{"formula": "diamond cubic Si", "sg": "#227", "case": "N–vacancy pair (V_{Si}–N_{Si}), charge 0, spin 1/2, about Cs symmetry, nucleus: Si with 4 Si at 2.35 to 2.37 Å, 3.82 Å from the atom with the most spin, mean of 2 alike", "xc": "DD-PBE0 on HSE06 geometries", "remark": "the isotropic part lacks core polarization", "²⁹Si isotropic hyperfine coupling constant [MHz]": -27.5, "b(²⁹Si) (A∥ = a + 2b) [MHz]": -4.57}
{"formula": "4H-SiC", "sg": "P63mc", "case": "Mg on Si's site next to a vacancy of C, 4H polytype, charge -1, spin 1/2, on the hexagonal site of C and the quasi-cubic site of Si, about Cs symmetry, nucleus: Si with 4 C at 1.88 to 1.89 Å, 3.01 Å from the atom with the most spin", "xc": "DD-PBE0 on HSE06 geometries", "remark": "the isotropic part lacks core polarization", "²⁹Si isotropic hyperfine coupling constant [MHz]": -28.3, "b(²⁹Si) (A∥ = a + 2b) [MHz]": -2.58}